Simulation summary

We ran DFT (r2SCAN) on C on Si's site with added H near the interface of SiO2 on the polar faces of 4H-SiC (5.8 Å into the 4H-SiC from interface 1, the Si face, (0001), of 4H-SiC against SiO2) (remark: one site in one model; the passivant doesn't stay bonded at the defect; this method missed its lab check) and found that its C–H interatomic distance, q = 0 is 1.096 Å, its harmonic C-H bond-stretching frequency, q = 0 is 2856 1/cm, its anharmonic carbon-hydrogen stretching wavenumber, charge 0 is 2605 1/cm, its harmonic C-D bond-stretching wavenumber, charge state q = 0 is 2097 1/cm and its C-D stretch frequency including anharmonicity, defect charge 0 is 1965 1/cm.